Calculated properties

amorphous In-Ga oxide (In:Ga = 1:2), O atom (neighbours Ga at 1.87 Å (which has 4 O), In at 2.08 Å (5 O), In at 2.11 Å (5 O)), defect-free, quenched sample 8, 1 eV broadening, energy scale calibrated to ZnO's measured peak / r²SCAN with half a core hole (remark: such values missed their lab check; a learned potential made the glass) / peak energy of the O K-edge absorption (5th of 5 peaks) 543.5 eV